Calculated properties

r2SCAN+rVV10 run on oxygen adatom on hydrogen-terminated germanium (100)-(2×1) with one hydrogen atom on each dimer atom, coverage 0.78 per nm² (remark: at best metastable, as a reacted form is lower in r2SCAN+rVV10; a bond of the surface opens) finished: shortest interfacial O-Ge bond, adsorbate O to substrate Ge = 1.79 Å